First-principles data

According to r²SCAN, B2 plutonium monosulfide (remark: doubtful; without LO-TO splitting) has a maximum zone-center phonon frequency (no LO-TO splitting) of 165 1/cm.

According to GGA-PBEsol, monoclinic Co2Pt2Ni7 (C2/m) has an average DOS within approximately ±0.4 eV of the Fermi level of 1.357 states/eV per atom, a DOS spin polarization near E_F of -52.23 % and a maximum atom-resolved spin moment of 1.741 Bohr magnetons.

According to GGA-PBEsol, tetragonal FeCo2Ni9 (P4/mmm) (at 8 GPa) has a unit-cell edge length a of 3.431 angstrom, a length of lattice vector c of 10.30 angstrom, a D_calc of 9.610 g/cm3, an avg. NN distance r_NN of 2.422 angstrom, a shortest Co–X distance (X in the first shell) of 2.417 angstrom and a maximum distance from Co to its first-shell neighbors of 2.430 angstrom.

At the GGA-PBEsol level, rock-salt HgSe (Fm-3m) (started as rocksalt) shows an average DOS within approximately ±0.2 eV of the Fermi level of 0.515 states/eV per atom and an avg. Fermi velocity v_F of 6.871 10⁵ m/s.

At the MACE-MPA-0 (machine-learned potential) level, monoclinic PdSnBiSb (Pm) (remark: doubtful: it relaxed to a cell whose proportions differ from the given one's by over 8%; without LO-TO splitting) shows a maximum zone-center phonon frequency (no LO-TO splitting) of 185 1/cm.

At the GGA-PBE level, Sc2VSi2 (C2/m) shows a cell volume per atom of 18 Å^3/atom.

According to SCAN, NbTa3C2 (C2/m) has a computed VBM–CBM gap of 0.0 eV.

At the PET-MAD-S 1.6 (machine-learned potential) level, Y2ZnIn (Fm-3m) shows a formation energy from the elements of -0.5 eV atom⁻¹.

According to GGA-PBEsol, PbHg3S2Se2 (Fmm2) has a m_e* of 0.24 mₑ.

At the GGA-PBEsol level, tetragonal CaAg6Sn2 (P4/mmm) shows a lowest Γ-point phonon frequency excluding acoustic modes (imaginary reported as negative) of 18.87 1/cm.

At the HISS level, monoclinic ZrTi2Nb6 (C2/m) shows a cell volume per atom of 18 Å^3/atom.

According to r2SCAN+rVV10, orthorhombic ScHOSe (Cmc21) (remark: doubtful: it includes the strain energy of another functional's geometry) has a formation energy from the elements of -2.0 eV atom⁻¹.

In experiments on CaMoO4 (I41/a), the refractive index is 1.974 (powellite, tetragonal, at 589 nm) and the size of the birefringence is 0.011 (powellite, at 589 nm). At the GGA-PBEsol level, scheelite-type CaMoO4 (I41/a) shows a lowest Γ-point phonon frequency excluding acoustic modes (imaginary reported as negative) of 103.0 1/cm, a mean electronic dielectric constant ε_∞ of 4.082, a n_∞ (orientational average) of 2.020 and an extraordinary minus ordinary refractive index of 0.013.

In the lab, BaFI (P4/nmm) shows a = 4.654, c = 7.962 Å (PbFCl type, single crystal, X-ray diffraction). In the lab, BaFI (P4/nmm) shows a density of 5.45 g/cm³ (Eu-doped). According to GGA-PBEsol, PbFCl-type BaFI has a D_calc of 5.598 g/cm3, an avg. NN distance r_NN of 2.969 angstrom, a unit-cell edge length a of 4.613 angstrom, a length of lattice vector c of 7.897 angstrom and an average distance from the I site to its 9 nearest neighbors of 3.602 angstrom.

According to SCAN+rVV10, tetragonal Ir2Ni4Ga2C (P4/mmm) has an average DOS within approximately ±0.2 eV of the Fermi level of 0.248 states/eV per atom.

At the HSE level, BaFeS2O8 (P-3m1) (+0.75% uniaxial strain along [0001]) shows a net magnetic moment μ of 0.3 μ_B/atom.